{"compound": "K2Pa2UTe6", "space_group": "C2/m", "method": "r2SCAN+rVV10", "mean Bader atomic volume of potassium [Å³]": 22.6, "mean Bader atomic volume of protactinium [Å³]": 23.9, "mean Bader atomic volume of uranium [Å³]": 24.2, "mean Bader atomic volume of tellurium [Å³]": 49.4}
{"compound": "LiMnPaO5", "space_group": "C2/c", "method": "r2SCAN+U", "theoretical smallest valence-to-conduction band separation at the same k-point [eV]": 2.05, "theoretical energy gap including spin-orbit interaction [eV]": 2.01}
{"compound": "titanium telluride (TiTe)", "space_group": "P6_3/mmc", "method": "r2SCAN", "log-log slope of magnetic moment versus volume": 1.58, "inverse volume compressibility [GPa]": 52.6}
{"compound": "intermetallic Sc3Co2Ni7", "space_group": "R-3m", "method": "r2SCAN", "log-log slope of magnetic moment versus volume": 1.26, "inverse volume compressibility [GPa]": 163}
{"compound": "Ti6P2O", "space_group": "C2/m", "method": "r2SCAN", "minimum Ti–O interatomic distance [Å]": 2.08, "minimum Ti–P interatomic distance [Å]": 2.47}
{"compound": "intermetallic ZrNiZn2", "space_group": "Pmmn", "method": "r2SCAN", "absolute value of the nuclear quadrupole coupling constant of nickel [MHz]": 2.82, "Ni NQR frequency ν_NQR (highest line) [MHz]": 1.42, "EFG V_zz (Zn) [×10²¹ V/m²]": 4.18, "(V_xx − V_yy)/V_zz at the Zn site": 0.17, "absolute value of the nuclear quadrupole coupling constant of zinc [MHz]": 12.3, "Zn NQR frequency ν_NQR (highest line) [MHz]": 3.68}
{"compound": "lanthanum palladium aluminum nitride (LaPdAlN)", "space_group": "P4/nmm", "method": "r2SCAN", "EFG V_zz (La) [×10²¹ V/m²]": -7.33, "(V_xx − V_yy)/V_zz at the La site": 0.00, "absolute value of the nuclear quadrupole coupling constant of lanthanum [MHz]": 36.5, "La NQR frequency ν_NQR (highest line) [MHz]": 7.82, "EFG V_zz (Al) [×10²¹ V/m²]": -3.91, "(V_xx − V_yy)/V_zz at the Al site": 0.00}
{"compound": "Br2Cl2Nb", "space_group": "Immm", "method": "r2SCAN+rVV10", "mean Bader effective charge Q_B of Nb [e]": 1.97, "mean Bader effective charge Q_B of Br [e]": -0.46, "mean Bader effective charge Q_B of Cl [e]": -0.52}